First-principles data

| Crystal | Functional | Remark | Si-C distance in the transition state (breaking bond) [Å] | Magnitude of the transition state's imaginary frequency (rigid slab) [cm-1] | Net Bader charge on the adsorbate in the transition state [e] | Zero-point correction to the forward barrier [eV] |
|---|---|---|---|---|---|---|
| cyclo[CH(SiCl)CHCHCHCH](ads) → Cp(ads) + SiCl(ads) on the Si-terminated (111) surface of C54-TiSi2 | rev-vdW-DF2 | - | 3.06 | 46 | -0.78 | -0.03 |
| surface reaction cyclo[CH(SiH3)CHCHCHCH](ads) → Cp(ads) + SiH3(ads) on tetragonal MoSi2(112) with Si termination | rev-vdW-DF2 | a much lower path may exist | 2.08 | 135 | -0.21 | -0.06 |
| reaction cyclo[CH(SiCl2)CHCHCHCH]* → (Cp)* + SiCl2* on Co/Si-terminated CoSi(100) | rev-vdW-DF2 | - | 2.56 | 148 | -0.42 | -0.02 |
| the reaction Si(CH3)3(OC(CF3)(CHC(CF3)(O)))* → Si(CH3)2(OC(CF3)(CHC(CF3)(O)))* + CH3* on Ir(111) | rev-vdW-DF2 | - | 2.02 | 221 | -0.59 | -0.04 |
| the reaction Si(CH3)2(N(C(CH3)(NCH3))(CH3))* → Si(CH3)(N(C(CH3)(NCH3))(CH3))* + CH3* on Ru(0001) | rev-vdW-DF2 | - | 2.26 | 148 | 0.12 | -0.02 |